DFT results

TM predicts that rhombohedral Se8VZr3 (space group R-3m) has a net magnetization of 0.09 μB/atom.